First-principles data

* Sb4Te3 in R-3m, at 300 K: r²SCAN+rVV10 cubic anharmonicity of the forces at classical thermal amplitudes as a percentage of the harmonic term 21, percent 4-phonon contribution to τ⁻¹ of heat-carrying phonons 13, percent of lattice heat conduction due to interband phonon tunneling 9
* BaMg2Hf2O7 in I4/mmm, at 300 K: DFT (r2SCAN) cubic anharmonicity of the forces at classical thermal amplitudes as a percentage of the harmonic term 13, percent 4-phonon contribution to τ⁻¹ of heat-carrying phonons 14, percent of lattice heat conduction due to interband phonon tunneling 13